Simulation summary

- InMg2Rh3 (P4/mmm): HSEsol theoretical band gap 0.00 eV